Simulation summary

crystal  system  method  remark  result
hydroxylated m-HfO2 (-111) bearing 2.3 on-top and 2.3 bridge-bonded OH/nm², after replacement of OH by F at 4.6/nm²  one impact of a neutral 50 eV Ar atom, normal incidence, aim point 0.1 Å from the highest-lying Hf, line–atom distances 1.88 Å (F, 0.6 Å above top) and 0.10 Å (Hf, 0.4 Å below top), 0 K slab, depth = distance below the highest host atom, negative when above  r2SCAN molecular dynamics  the pseudopotentials make the closest collision's repulsion too high; one trajectory, not a mean  projectile depth at 0.8 fs -4.02 Å; projectile depth at 5 fs -3.37 Å; projectile depth at 9.2 fs -2.72 Å; projectile depth at 13.4 fs -2.07 Å; projectile depth at 17.7 fs -1.43 Å; projectile depth at 22.7 fs -0.93 Å
bond-breaking step CH3CH2OH* → CH2CH2OH* + hydrogen adatom on rhodium (111) with a preadsorbed PF3 density of 3.0 nm⁻²  slab cell with a surface area of 1.01 nm²  rev-vdW-DF2  not checked against measurements  ΔE_rxn (species adsorbed separately) -0.01 eV
ZB GaAs  Cr-on-Ga substitution, charge state 0, total spin 3/2, approximate point group C3v  PBEsol on HSE06 geometries  -  N↑ − N↓ summed over all As atoms -0.37 electrons; N↑ − N↓ summed over all Cr atoms 3.25 electrons; N↑ − N↓ summed over all Ga atoms 0.13 electrons
Na/Pd(100) (single adatom)  -  transition-state theory on r2SCAN+rVV10 with PBEsol's prefactor  this method missed its lab check on barriers; the slab's magnetism may be an artefact; only a scale, as the barrier is under 3 kT  Γ_hop per path in the easiest direction at 400 °C 1.8e+11 s⁻¹
interstitial H in amorphous In-Si-Zn oxide (In:Si:Zn = 3:1:2)  -  hybrid DFT (HSE06)  a learned potential made the glass; not checked against measurements; in r2SCAN it would probably ionise first at some sites; a larger cell would probably lower r2SCAN's barrier at some sites  σ_sites of the minimum single-hop barrier for H moving from a metal to a hydroxyl, q = -1 0.36 eV
CH3C(O)CHC(CH2)O* → CH3CCHC(CH2)O* + O* step on the (001) face of Al/Cu-terminated η2-CuAl, indexed with b < c < a  -  r2SCAN+rVV10//rev-vdW-DF2  not checked against measurements  ΔE_rxn (species adsorbed separately) 0.05 eV
otherwise H-terminated InN(0001)  reaction SiH3* + H* → SiH4(g) (recombinative desorption) at two neighbouring top atoms (In-SiH3 and In-H), H on 3 of every 4 surface atoms, 1.30 nm² slab cell  r2SCAN+rVV10  this method missed its lab check on barriers; its electronic state is in doubt  activation energy barrier (Ea) 1.12 eV; ΔE‡_rev (adsorbed products) 0.46 eV
SiH2I on IrSi(011) (axes b < a < c), Si termination, precovered with 7.6 Si per nm²  slab cell with a surface area of 1.57 nm²  r2SCAN+rVV10//rev-vdW-DF2  the same calculation in rev-vdW-DF2 missed its lab check on clean surfaces  reaction energy to form it from the gases SiH4, HI and H2 -1.71 eV